L10 NiPt (P4/mmm), neutral Pt-on-Ni antisite, 32-atom cell by DFT (PBEsol) => mean radial displacement of the defect's first coordination shell (positive outward) 0.037 angstrom, largest displacement magnitude among host-lattice atoms 0.054 angstrom
TaMoN2 (P3m1), neutral vacant N site (VN) (site 3 of 4), 32-atom simulation cell by DFT (PBEsol) => mean radial displacement of the defect's first coordination shell (positive outward) 0.003 angstrom, largest displacement magnitude among host-lattice atoms 0.073 angstrom
MnP-type PdSi (Pnma), neutral Si vacancy, 32-atom cell by r2SCAN meta-GGA => mean radial displacement of the defect's first coordination shell (positive outward) 0.010 angstrom, largest displacement magnitude among host-lattice atoms 0.102 angstrom
GeSi11 (P3m1), neutral Si vacancy (site 10 of 11), 36-atom cell by DFT (PBE) => mean radial displacement of the defect's first coordination shell (positive outward) -0.147 angstrom, largest displacement magnitude among host-lattice atoms 0.268 angstrom
Zn4GeSiO8 (I-4), neutral Ge-on-Zn antisite (GeZn), 28-atom simulation cell by DFT (PBEsol) => mean radial displacement of the defect's first coordination shell (positive outward) 0.117 angstrom, largest displacement magnitude among host-lattice atoms 0.465 angstrom
HgCdSTe (P-4m2), neutral vacant Hg site (VHg), 32-atom simulation cell by r2SCAN meta-GGA => mean radial displacement of the defect's first coordination shell (positive outward) -0.224 angstrom, largest displacement magnitude among host-lattice atoms 0.953 angstrom
CrMoCN (P-6m2), neutral C-on-N antisite, 32-atom cell by DFT (PBEsol) => mean radial displacement of the defect's first coordination shell (positive outward) 0.002 angstrom, largest displacement magnitude among host-lattice atoms 0.013 angstrom
GaAl2Sb3 (P3m1), neutral Ga-on-Al antisite (GaAl) (site 2 of 2), 24-atom simulation cell by DFT (PBEsol) => mean radial displacement of the defect's first coordination shell (positive outward) -0.012 angstrom, largest displacement magnitude among host-lattice atoms 0.017 angstrom
CuAl3 (P-3m1), neutral vacant Cu site (VCu), 36-atom simulation cell by DFT (PBEsol) => mean radial displacement of the defect's first coordination shell (positive outward) -0.003 angstrom, largest displacement magnitude among host-lattice atoms 0.076 angstrom
ScInN2 (P2/m), neutral Sc-on-In antisite (site 2 of 2), 24-atom cell by r2SCAN meta-GGA => mean radial displacement of the defect's first coordination shell (positive outward) -0.040 angstrom, largest displacement magnitude among host-lattice atoms 0.047 angstrom
ZrO2 (Pca21), neutral Zr vacancy, 24-atom cell by r2SCAN meta-GGA => mean radial displacement of the defect's first coordination shell (positive outward) 0.219 angstrom, largest displacement magnitude among host-lattice atoms 0.835 angstrom
AlBN2 (Cm), neutral vacant B site (VB) (site 1 of 2), 32-atom simulation cell by DFT (PBE) => mean radial displacement of the defect's first coordination shell (positive outward) 0.217 angstrom, largest displacement magnitude among host-lattice atoms 0.309 angstrom